| crystal | space group | system | theory | remark | result |
|---|---|---|---|---|---|
| Ir2CaGe2 | I4/mmm | ruthenium-on-iridium substitution (Ru_Ir), substituted fraction x = 1/10 | optB88-vdW | - | density of electronic states g(E) within roughly 0.4 eV on either side of the Fermi level 0.314 states/eV per atom |
| Pd2CaPAs | I4mm | silicon-on-arsenic substitution (Si_As), substituted fraction x = 1/9 | HSE06 | - | density of electronic states g(E) within roughly 0.4 eV on either side of the Fermi level 0.306 states/eV per atom |
| InZnRhZr | F-43m | neutral zinc-on-indium antisite defect (Zn_In), 32 atoms per supercell | MS-B86bl | - | density of electronic states g(E) within roughly 0.4 eV on either side of the Fermi level 0.454 states/eV per atom |
| AlCr2VB4 | Pmmm | neutral nitrogen at an interstitial site (N_i), 32 atoms per supercell | LDA | - | density of electronic states g(E) within roughly 0.4 eV on either side of the Fermi level 0.363 states/eV per atom |
| CoCu2SiO5 | C2/m | neutral silicon-on-cobalt antisite defect (Si_Co), 36 atoms per supercell | PBEsol | doubtful: the moment doesn't fit the electron count, so bands are partly filled on this k-mesh | density of electronic states g(E) within roughly 0.4 eV on either side of the Fermi level 0.452 states/eV per atom; spin polarization near the Fermi level -44.01 %; total magnetization of the cell 14.71 μ_B; maximum site-projected spin moment 2.562 μ_B |
| Al2Pt3La | Cmcm | - | rev-vdW-DF2 | - | density of electronic states g(E) within roughly 0.4 eV on either side of the Fermi level 0.449 states/eV per atom |
| In6Cu7 | R-3m | - | HSEsol | - | density of electronic states g(E) within roughly 0.4 eV on either side of the Fermi level 0.250 states/eV per atom |
| CoRu3WSi5 | P4mm | copper-on-ruthenium substitution (Cu_Ru) (next to 1 Co, 4 Ru, 8 Si and 1 W), substituted fraction x = 1/12 | SG4 | - | density of electronic states g(E) within roughly 0.4 eV on either side of the Fermi level 0.471 states/eV per atom |
| Al3TaLaSr3O12 | Amm2 | neutral vacancy on the strontium sublattice (V_Sr) (site 1 of 2), 40 atoms per supercell | r2SCAN | - | density of electronic states g(E) within roughly 0.4 eV on either side of the Fermi level 0.565 states/eV per atom |
| ZrTi2CrN4 | P4/mmm | hafnium-on-zirconium substitution (Hf_Zr), substituted fraction x = 1/4 | OFR2 | - | density of electronic states g(E) within roughly 0.4 eV on either side of the Fermi level 0.413 states/eV per atom; spin polarization near the Fermi level 0.89 %; total magnetization of the cell 9.546 μ_B; maximum site-projected spin moment 2.569 μ_B |
| Sn2NiPd9 | P4/mmm | lead-on-tin substitution (Pb_Sn), substituted fraction x = 1/4 | WC | - | density of electronic states g(E) within roughly 0.4 eV on either side of the Fermi level 0.999 states/eV per atom; spin polarization near the Fermi level -21.62 % |
| Ag3Pd12Rh | P4/mmm | neutral vacancy on the silver sublattice (V_Ag) (site 2 of 2), 32 atoms per supercell | PBEsol | - | density of electronic states g(E) within roughly 0.4 eV on either side of the Fermi level 1.275 states/eV per atom; spin polarization near the Fermi level -4.89 %; total magnetization of the cell 4.281 μ_B; maximum site-projected spin moment 0.847 μ_B |
| Ti3Nb3Pt2 | R32 | - | vdW-DF-C09 | - | density of electronic states g(E) within roughly 0.4 eV on either side of the Fermi level 0.783 states/eV per atom |
| ZnPdSr2 | R3m | neutral palladium-on-zinc antisite defect (Pd_Zn), 28 atoms per supercell | r2SCAN+D3(BJ)-ATM | - | density of electronic states g(E) within roughly 0.4 eV on either side of the Fermi level 0.579 states/eV per atom |
| In8Cu4Ca | C2/m | - | LDA | - | density of electronic states g(E) within roughly 0.4 eV on either side of the Fermi level 0.345 states/eV per atom |
| RhTi2 | I4/mmm | niobium-on-titanium substitution (Nb_Ti), doped with 2.78% niobium | PBEsol | - | density of electronic states g(E) within roughly 0.4 eV on either side of the Fermi level 0.620 states/eV per atom |